## Cr5CoGa3 (space group I4mm, no. 107)
r2SCAN meta-GGA results
compression modulus: 111 GPa